{"formula": "C18H22N4O8", "sg": "No. 2", "xc": "r2SCAN+rVV10", "energy spacing of the two uppermost valence bands [eV]": 0.01}
{"formula": "Li5NpN4", "sg": "No. 71", "xc": "DFT-r2SCAN", "energy spacing of the two uppermost valence bands [eV]": 0.24}
{"formula": "AcBO3", "sg": "Pnma", "xc": "DFT-r2SCAN", "energy spacing of the two uppermost valence bands [eV]": 0.00}
{"formula": "Rb2NaAsO4", "sg": "No. 11", "xc": "DFT-r2SCAN", "energy spacing of the two uppermost valence bands [eV]": 0.03}
{"formula": "Rb2TaTe3", "sg": "No. 2", "xc": "r2SCAN+rVV10", "energy spacing of the two uppermost valence bands [eV]": 0.63}
{"formula": "BaSrYSbO6", "sg": "No. 216", "xc": "DFT-r2SCAN", "energy spacing of the two uppermost valence bands [eV]": 0.00}
{"formula": "AgSiF5", "sg": "No. 15", "xc": "DFT-r2SCAN", "energy spacing of the two uppermost valence bands [eV]": 0.00}
{"formula": "CsSrTaO4", "sg": "No. 11", "xc": "DFT-r2SCAN", "energy spacing of the two uppermost valence bands [eV]": 0.04}
{"formula": "TmCuW2O8", "sg": "No. 13", "xc": "DFT-r2SCAN", "energy spacing of the two uppermost valence bands [eV]": 0.18}
{"formula": "Pt2Sc2O7", "sg": "No. 227", "xc": "DFT-r2SCAN", "energy spacing of the two uppermost valence bands [eV]": 0.00}
{"formula": "Li4NdTm3Se8", "sg": "R-3m", "xc": "DFT-r2SCAN", "energy spacing of the two uppermost valence bands [eV]": 0.01}
{"formula": "CsSmSe4", "sg": "P4/nbm", "xc": "r2SCAN+rVV10", "energy spacing of the two uppermost valence bands [eV]": 0.72}